First-principles data

a Si vacancy with added 2 H near the interface of SiO2 on the polar faces of 4H-SiC (distance from interface 1 0.7 Å, within 4H-SiC, (0001) Si-face in contact with SiO2) was studied in HSE (remark: one site in one model; the passivant doesn't stay bonded at the defect; the defect moves or rebonds away from this site; its depth differs with its charge), where its total spin moment in charge state +4 equals 0.00 Bohr magnetons.